{"formula": "slab model of the orthorhombic Pca21 ZrO2 (111) surface (free-standing, 3 cation layers)", "case": "polar axis along c, 4 H2O adsorbed on each surface per 46 Å² cell", "xc": "HSE06 on r2SCAN+rVV10 geometries", "remark": "not checked against measurements; some molecules are loosely bound and turn easily; sensitive to the arrangement of H; the k-mesh can miss a band edge", "ionization potential (IP) on the positive-polarization side [eV]": 5.94, "ionization energy of the negative polar surface [eV]": 6.54, "depth of the conduction band minimum below the vacuum level of the positive polar face [eV]": 0.96, "electron affinity of the negative polar surface [eV]": 1.55, "calculated bandgap (counting any surface states) [eV]": 4.99}
{"formula": "slab model of the orthorhombic Pca21 Hf0.5Zr0.5O2 (100) surface (free-standing, 8 cation layers)", "case": "polar axis along c, alternating Hf and Zr planes, clean surfaces", "xc": "one-shot HSE06 on r2SCAN+rVV10 orbitals and geometries", "remark": "not checked against measurements; the k-mesh can miss a band edge", "ionization potential (IP) on the positive-polarization side [eV]": 8.06, "ionization energy of the negative polar surface [eV]": 8.36, "depth of the conduction band minimum below the vacuum level of the positive polar face [eV]": 3.04, "electron affinity of the negative polar surface [eV]": 3.33, "calculated bandgap (counting any surface states) [eV]": 5.02}
{"formula": "a free-standing (101) film of 8 cation layers cut from polar orthorhombic (Pca21) HfO2", "case": "polar axis c, with 2 × (O replaced by 2 F) on each face per 36 Å² cell", "xc": "r2SCAN+rVV10", "remark": "the same calculation in HSE06 missed its lab check; it may have no barrier to the lower form; only metastable; the k-mesh can miss a band edge", "ionization energy (IE) from the bulk VBM at the face with positive polarization charge [eV]": 8.38, "E_vac − E_VBM(bulk) at the negative polar surface [eV]": 10.02}